Computed values

cubic RhPt₃Si₈(211) slab (space group No. 221) by DFT (r2SCAN) -> E_vac − EF 4.82 eV
orthorhombic Lu₃Os₂Ga₉ (space group No. 71) by DFT (r2SCAN) -> heat of formation -0.50 eV atom⁻¹
Ba4Bi2O (space group I4mm) by DFT (r2SCAN) -> V/N 37.9 Å3/atom
hexagonal Hf₅Si₃ (space group No. 193) by the RPA on the rivals' mixture (on r2SCAN's orbitals) -> ΔE_RPA relative to the competing phase mixture 34 meV per atom